Calculated properties

| compound | symmetry | system | method | result |
|---|---|---|---|---|
| VW4MnZn6Al12 | Pm | - | vdW-DF-cx | formation energy per atom -0.12 eV atom⁻¹ |
| cesium tin fluoride CsSnF3 | R3m | - | HSE06 hybrid DFT | calculated minimum direct energy gap 4.26 eV |
| sodium tungsten sulfide NaWS3 | P-1 | (11-1) slab | r2SCAN+rVV10 | surface energy 0.30 J/m2 |
| Na2CaLa2V3O13 | P21/m | - | r2SCAN+U | calculated minimum direct energy gap 0.81 eV |
| lead magnesium selenide Pb2MgSe3 | P21/m | - | r2SCAN+rVV10 | mass density 7.17 g/cc; decomposition energy ΔE_d (compound minus competing phases) 39 meV per atom; cohesive energy 3.59 eV atom⁻¹ |
| calcium lead bismuth telluride Ca3Pb3Bi6Te16 | R-3m | - | r2SCAN+rVV10 | bulk modulus 35 GPa |
| RbKPd4 | F-43m | - | r2SCAN meta-GGA | G-modulus 31 GPa; E 82 GPa |
| (001)-oriented Pt10As3Te17 surface | P-1 | - | r2SCAN meta-GGA | H2S adsorption energy ΔE_ads in the molecular state from r2SCAN -0.15 eV |